When an O atom (bonded to 3 Ga; 3.80 Å from the defect) at an O vacancy (charge 0; the missing O was bonded to 4 Ga; nearest metals Ga at 1.5 Å, Ga at 2.0 Å, Ga at 2.3 Å, Ga at 2.4 Å and Ga at 3.3 Å) in amorphous In-Ga oxide (In:Ga = 1:5) is calculated with r2SCAN (remark: not checked against measurements; a learned potential made the glass; with the core hole its sign may differ), the initial-state O 1s core-level binding energy shift relative to the O average in the defect-free film is -0.87 eV and the O 1s BE shift (initial state only, same atom, defective minus pristine) is 0.11 eV.
When the H-transfer step from adsorbed CHOH to the Rh(100) surface, CHOH* → COH* + H* is calculated with harmonic transition-state theory on r2SCAN+rVV10//rev-vdW-DF2 (remark: the same calculation in rev-vdW-DF2 missed its lab check on barriers), the lg(k_fwd/s⁻¹) at 200 °C is 12.7, the lg(k_fwd/s⁻¹) at 300 °C is 12.7, the lg(k_fwd/s⁻¹) at 400 °C is 12.8 and the log10 of the reverse rate constant in s⁻¹ at 300 °C, per site at unit coverages is 3.4.